Computed values

* low-density a-InGaZnO4 model with ρ = 5.24 g·cm⁻³, O atom (of a hydroxyl; neighbours Zn at 2.01 Å (which has 4 O), Zn at 2.06 Å (5 O), In at 2.45 Å (6 O); H at 0.975 Å; 0.98 Å from the defect) at interstitial H (charge -1; as a hydroxyl; nearest metals Ga at 2.4 Å, Zn at 2.5 Å, Zn at 2.5 Å, In at 2.6 Å and In at 3.1 Å): HSE06 ΔSCF on r2SCAN geometries (remark: a learned potential made the glass; metals trap two of the electrons, and in HSE06 such forms are almost never as stable as charge +1; includes a lasting rearrangement of the glass; without the cell's charged background, about 0.2 eV higher per unit of positive charge) core-level O 1s binding-energy shift (relative to its element's mean in the defect-free film) 0.53 eV